Calculations on BaMg3In9 [#12] with r²SCAN yield a magnetization M of 0.00 μB per atom.
Calculations on Pt7InSi2 [#139] with r²SCAN yield a compression modulus of 223 GPa.
With r²SCAN, we obtain for the (201) B20 cobalt monogermanide surface [#198] (non-spin-polarized) a specific surface energy of 1.49 J/m2.
Calculations on Zn2GeSiAs4 [#82] with r²SCAN yield a ρ of 5.01 g/cm3, an E_compound − E_competing phases of 0 meV per atom and an atomisation energy per atom of 3.13 eV per atom.
Calculations on the (001) ScPd5Ge surface [#123] with r²SCAN (remark: on (001), S next to Ge, H to Pd) yield a r2SCAN energy of H2S fragments coadsorbed on neighboring sites of -0.98 eV.
With r²SCAN, we obtain for the (100) cubic perovskite calcium zirconium oxide surface an ionization potential of 5.20 eV.
Calculations on W3O8 [#55] with r2SCAN+U yield a formation energy of -2.14 eV per atom. When W3O8 (phase not stated) is measured, the formation enthalpy is -2.1032 eV/atom (298 K).
With r²SCAN, we obtain for zinc titanium nitride [#194] a magnetization M of 0.00 μB per atom.